Simulation summary

Compound	Space group	Case	expt.	Method	Remark	Result
Cd6S5Te	P1	-	-	PET-MAD-S 1.6 (machine-learned potential)	-	V/N 26.8 A^3/atom
CoNi2Si6	Immm	-	-	DFT-PBE	-	lattice parameter along the a axis 3.816 angstrom; b-axis lattice constant 5.400 angstrom; lattice constant c 11.43 angstrom
Mn-Fe-Ni compound MnFeNi2	I-4m2	(100) slab, 7.0 Å film	-	DFT-PBEsol	not the ground state	mean nearest-neighbour distance 2.422 angstrom; slab thickness between the outermost nuclei 5.495 angstrom; minimum distance between any two atoms 2.378 angstrom
cobalt nickel silicide Co3NiSi8	Pm-3m	point defect Cu_{Ni}, 1 in 4	-	DFT-PBEsol	doubtful	ΔE_sub 1.32 eV
yttrium sulfide YS	-	(001)-oriented film, about 11 Å thick	-	DFT-r2SCAN	-	WF 2.23 eV
WNb	-	(100) film, about 10 Å thick, with Ni for the outermost Nb	-	optB88-vdW	-	density of states N(E) averaged over approximately E_F ± 0.2 eV 1.032 states/eV per atom
Ga10InAlTe10Se2	-	2D form	-	PBEsol+D3	doubtful	CBM depth below vacuum 3.58 eV
B6N3As2P	P31m	-	-	DFT-PBE	doubtful: the cell and its end members may not have kept one structure	ΔE_mix vs. P3m1 B2NP and P3m1 B2NAs 0.257 meV/atom
WSiC2	P63mc	neutral point defect V_{Si}, 32-atom cell, from the pure elements	-	DFT-PBEsol	-	defect formation energy 4.33 eV
ordered In0.6Al0.4P0.2As0.8	Cm	(010) slab, 4.2 Å film	-	DFT-PBE	-	surface energy 0.45 J m-2
ordered Zr0.5Ti1.5NbN3	P4/mmm	-	-	LDA+SOC	-	density of states N(E) averaged over approximately E_F ± 0.4 eV 0.443 states/eV per atom
ordered Ge0.5Si0.5CrTe3	R3	-	-	PBE+D3(BJ)	-	largest atomic spin magnetic moment 2.965 μB
cadmium antimonide CdSb	Pbca	(001) slab, 13.1 Å film	-	PET-OMat-S (machine-learned potential)	-	surface energy 0.23 J m-2
tetragonal ZrO2	-	-	band gap 5.8 eV (tetragonal)	LAK	-	theoretical width of the largest electronic gap close to E_F 4.722 eV; theoretical gap between the highest occupied and lowest unoccupied levels 4.722 eV
TaSrNO2	Pmc21	(010) slab, 17.2 Å film	bulk TaSrNO2 (I4/mcm): band gap 2.1 eV	DFT-PBE	-	theoretical E_g^dir 1.604 eV
GaAlPSb	P3m1	(11-20) surface, 8.2 Å film	-	DFT-PBEsol	-	CBM depth below vacuum 3.90 eV
Rh-Cu-Al compound Rh2Cu3Al5	Cm	-	-	MACE-MPA-0 (machine-learned potential)	without LO-TO splitting	maximum zone-center phonon frequency (no LO-TO splitting) 372 cm⁻¹
ordered Mo0.25W0.75S2	-	2D form	-	DFT-HSE06	-	ionization potential 6.13 eV
nickel copper antimonide NiCuSb2	P-3m1	neutral point defect Cu_{Ni}, 36-atom cell, from the pure elements	-	PET-OMat-S (machine-learned potential)	-	defect formation energy 0.83 eV
ordered Sn0.5Ge0.5	P3m1	neutral point defect V_{Sn} (site 3 of 3), 24-atom cell, Ge-rich	-	DFT-PBEsol	doubtful	defect formation energy 1.24 eV
tantalum tungsten carbide TaWC	P3m1	point defect B_{C}, 1 in 9	-	DFT-PBEsol	-	density of states N(E) averaged over approximately E_F ± 0.4 eV 0.340 states/eV per atom
TiSi2TaC4	P3m1	neutral point defect O_{i}, 32-atom cell	-	DFT-PBE	-	density of states N(E) averaged over approximately E_F ± 0.4 eV 0.172 states/eV per atom
iron cobalt silicide FeCo2Si6	P-3m1	(10-10) slab, 9.8 Å film	-	DFT-PBE	doubtful	theoretical E_gap 0.00 eV
Te8Se	C2	(100) slab, 3.7 Å film	-	DFT (LDA)	-	ionization potential 5.18 eV